{"formula": "BiYO2Se", "sg": "Cmcm", "xc": "MACE-MPA-0 (machine-learned potential)", "B0 [GPa]": 75}
{"formula": "AgCs2Cl7", "sg": "I4/mmm", "case": "uniaxial [001] strain of +2.4%, laterally clamped", "xc": "DFT (r2SCAN)", "average distance from each atom to its closest neighbor [Å]": 2.623, "shortest center-to-vertex distance in the Cl coordination polyhedron [Å]": 2.301, "longest center-to-vertex distance in the Cl coordination polyhedron [Å]": 2.323}
{"formula": "CoYH6", "sg": "R-3m", "xc": "DFT (r2SCAN)", "remark": "without LO-TO splitting", "highest optical phonon frequency at Γ [1/cm]": 2051}
{"formula": "CuPt", "sg": "Cmcm", "xc": "TPSS", "density of electronic states g(E) within roughly 0.2 eV on either side of the Fermi level [states/eV per atom]": 0.786, "mean Fermi velocity ⟨vF⟩ [10⁵ m/s]": 3.552}
{"formula": "ZrSe3", "sg": "P21/m", "case": "+2% uniaxial strain along [010], other dimensions held", "xc": "r²SCAN+D3(BJ)", "lowest optical-branch frequency at the BZ center (negative for an imaginary mode) [1/cm]": 46.42}
{"formula": "CdYZn4", "sg": "P6/mmm", "xc": "DFT (r2SCAN)", "ρ0 × λ (∥ c) [10⁻¹⁶ Ω m²]": 12.18}
{"formula": "Ni2PdS4", "sg": "Cmmm", "case": "at 6 GPa", "xc": "PET-MAD-S 1.6 (machine-learned potential)", "average volume per atom [Å^3/atom]": 15}
{"formula": "Si3GeS4Se4", "sg": "P1", "xc": "PET-OMAD-S+D3(BJ) (machine-learned potential)", "arithmetic mean of the Voigt and Reuss shear moduli [GPa]": 12.03, "VRH-averaged elastic modulus E [GPa]": 30.36, "highest Gamma-point phonon wavenumber of the calculated cell [1/cm]": 569.9, "mixing energy relative to SiSSe and GeSSe in the P21/c structure [meV atom⁻¹]": 1.594, "Voigt-Reuss-Hill Poisson ratio ν_VRH": 0.262}
{"formula": "SrCa2As2", "sg": "P-3m1", "xc": "N12-SX", "computed direct band gap [eV]": 2.425}
{"formula": "Al3Rh2", "sg": "P-3m1", "xc": "DFT-PBEsol", "remark": "without LO-TO splitting", "highest optical phonon frequency at Γ [1/cm]": 350}
{"formula": "ordered Sc0.5Ga0.5N", "sg": "C2/m", "xc": "DFT-PBEsol", "computed band gap Eg [eV]": 1.1}
{"formula": "AlZnCuTi", "sg": "F-43m", "case": "with the lattice vectors of TiPdZnAl", "xc": "DFT-PBEsol", "density of electronic states g(E) within roughly 0.2 eV on either side of the Fermi level [states/eV per atom]": 0.586, "mean Fermi velocity ⟨vF⟩ [10⁵ m/s]": 3.113, "Drude ħω_p (rms average over x, y and z) [eV]": 3.701, "ρ × λ (directional average) [10⁻¹⁶ Ω m²]": 15.53}